First-principles data

rev-vdW-DF2 predicts that atomic hydrogen bound to Rh(111) in the presence of 1.9 preadsorbed Cp ligands per nm² (1.57 nm² cell) has a shortest H–Rh bond length between adsorbate and surface of 1.85 Å.